Calculated properties

r2SCAN on HSE06 geometries predicts that $\mathrm{Co_{Y}}$ in cubic yttrium sesquioxide (charge +2, spin 3, on the Y site with 6 O at a mean 2.28 Å, about C1 symmetry, nucleus: Co with 4 O at 1.83 to 1.85 Å, part of the defect and with the most spin) (remark: not checked against measurements; a lower, rearranged state exists; the sign means little, as η is near 1) has a quadrupole coupling eQVzz/h of ⁵⁹Co of 31.3 MHz.

HSE06 gives $\mathrm{Co_{Ga}}$ in GaN (gallium mononitride) (charge +1, spin 5/2, about C3v symmetry, nucleus: Co with 4 N at 1.90 to 1.91 Å, part of the defect and with the most spin) (remark: not checked against measurements) a quadrupole coupling eQVzz/h of ⁵⁹Co of 4.92 MHz and a field-gradient asymmetry η of 0.00.

DD-PBE0 on HSE06 geometries predicts that Co on Ti's site in anatase TiO2 (space group I41/amd) (charge +2, spin 3/2, about C1 symmetry, nucleus: Co with 6 O at 1.76 to 1.93 Å, part of the defect and with the most spin) (remark: not checked against measurements; a lower, rearranged state exists) has a quadrupole coupling eQVzz/h of ⁵⁹Co of -87.2 MHz.